Task: estimate the r2SCAN+rVV10 result for acetic acid adsorbed on W native oxide, modeled as a-WO$_{3}$ with 4.1 OH/nm² (A = 1.46 nm² per cell) (remark: one patch of a glass that a learned potential made).
Answer: minimum O(molecule)–H(surface) distance 1.64 Å, minimum H(molecule)–O(surface) distance 1.75 Å and net Bader charge of the adsorbed molecule 0.05 e

Q: What does CCSD(T)//ωB97X-D3(BJ) give for the gas-phase dissociative ionization e⁻ + SiH3(NMe2) → SiH3⁺ + NMe2 + 2 e⁻ (remark: not checked against measurements)?
A: The thermochemical threshold at 0 K is 11.92 eV.